{"compound": "the second transition state in the aqueous cleavage of the Ge-O bond of Ge(OH)3-OH by HF", "system": "3 further explicit waters, etchant at 1 mol/L, associative path; at this point: H transfer", "method": "ωB97M-V/SMD//B3LYP-D4", "Ge-O Wiberg bond order (bond to the leaving group)": 0.50}
{"compound": "MgO", "system": "vacancy-Li pair (V_Mg–Li_Mg), charge 0, spin 1/2, about C2v symmetry, nucleus: Mg with 6 O at 2.02 to 2.32 Å, 2.32 Å from the atom with the most spin, mean of 4 alike", "method": "r²SCAN on HSE06 geometries", "quadrupole coupling eQVzz/h of ²⁵Mg [MHz]": 8.66, "net spin on the atom (in its Voronoi cell) [electrons]": -0.002}
{"compound": "3C-SiC", "space_group": "F-43m", "system": "vacancy-N pair (V_C–N_C), 3C host, defect with charge 0 and Cs point-group symmetry", "method": "HSE06 at r²SCAN's lattice", "mean distance from N to 3 Si neighbours (for the defect's N) [Å]": 1.797}
{"compound": "bare tetragonal SrTiO3(001), SrO-ended", "system": "ordered monolayer of the alcohol C18H38O (R-OH → RO* + H*, R = octadecyl, H* on a surface anion), 4.95 molecules per nm², 3 per cell", "method": "optB88-vdW on rev-vdW-DF2 geometries", "remark": "not checked against measurements", "reaction energy per molecule (from the uncoated surface and the gas, negative if favourable) [eV]": -3.39}
{"compound": "non-polar Pbcn phase of Hf0.5Zr0.5O2 with 6.25% of the cations replaced by Sn", "system": "film constrained in plane to the (001) net of the polar phase, biaxially strained by -2%, own lowest-energy orientation, alloy modeled by one Hf15Zr15Sn2O64 SQS", "method": "LDA", "remark": "not checked against measurements", "energy relative to the polar Pca21 film [meV per formula unit]": 81.3}
{"compound": "rhombohedral BaTiO3", "space_group": "R3m", "system": "Mg at the Ba position (Mg_Ba)", "method": "r²SCAN", "Bader charge of the Mg atom (defect charge +2) [e]": 1.78, "Bader charge of the Mg atom (defect charge 0) [e]": 1.77}
{"compound": "bare AlN(10-10) surface", "system": "ordered monolayer of the phosphonic acid C2H7O3P (R-PO(OH)2 → RPO3H* + H*, R = ethyl, H* on a surface anion), 2-molecule cell, 2.59 molecules/nm²", "method": "rev-vdW-DF2", "remark": "this kind of calculation missed its lab check; protons moved, so the layer isn't quite the equation's product", "monolayer thickness (from the uncoated surface's top atom to the molecules', not counting H) [Å]": 4.1}
{"compound": "amorphous ZrO2/amorphous Al2O3 heterostructure", "system": "O atom (bonded to 2 Al at 1.74 Å and 1 Zr at 2.50 Å; 1.7 Å from the defect's centre; 1.8 Å into the amorphous Al2O3 from the interface) at an O vacancy (charge +2; 3.0 Å into the amorphous Al2O3 from the interface) in a stack", "method": "HSE06 ΔSCF", "remark": "atoms' shifts narrowly missed their lab check; one small model of the interface; includes a wider rearrangement of the stack", "core-level O 1s binding-energy shift (relative to the same atom without the defect) [eV]": 0.39}
{"compound": "Ge–H bond scission by OH⁻(aq) in the SiGe model cluster GeH(SiH3)(OH)–H", "system": "3 additional explicit water molecules, 1 M etchant, associative mechanism", "method": "PBE0-D3(BJ)/SMD//B3LYP-D4", "remark": "this method missed its lab check; the change with temperature is unreliable; rough, as its top isn't a saddle; ωB97M-V's barriers for Ge and SiGe are far above those from measured etch rates", "log10 of the Eyring rate per bond in s⁻¹ (80 °C, 1 mol/L of etchant)": -2.8}
{"compound": "clean Si0.5Ge0.5(001)-2×1 slab", "system": "band of the wag of BH2 bonded to Si (one mode per cell) at the reacting site after the step BH3(g) → BH2* + H* (at the two atoms of one dimer (bare Si and bare Si)), simulation cell of 2.5 nm²", "method": "rev-vdW-DF2", "remark": "not checked against measurements; the product may have lower forms", "infrared intensity (per cell, field normal to the surface) [km/mol]": 4.9}
{"compound": "Os2Al3", "space_group": "I4/mmm", "system": "freestanding nanowire (growth direction [110], diameter 0.63 nm), 10 atoms per unit cell, composition Al6Os4", "method": "PBEsol on rescaled r²SCAN geometries", "remark": "this method missed its lab check on elements' work functions", "work function [eV]": 4.17}
{"compound": "non-crystalline Ga-Zn oxide of metal composition Ga:Zn = 1:5", "system": "Ga atom (bonded to 4 O at 1.83 to 1.87 Å), pristine, quenched model 4", "method": "r²SCAN with semicore states", "remark": "such values missed their lab check; a learned potential made the glass", "quadrupole coupling C_Q of ⁷¹Ga [MHz]": -16.1}